Computed values

Hf3CuAu2In3 in P-4m2 / r²SCAN, from the Fermi surface / mean free-carrier plasma frequency ωpl 0.23 eV
NbIn7S2 in P-6m2 / r²SCAN, from the Fermi surface / mean free-carrier plasma frequency ωpl 5.95 eV
Pa2CoSb4 in P-4m2 / r²SCAN+rVV10, from the Fermi surface / mean free-carrier plasma frequency ωpl 3.52 eV
Zr3Te3SeS in R-3m / r²SCAN+rVV10, from the Fermi surface / mean free-carrier plasma frequency ωpl 2.24 eV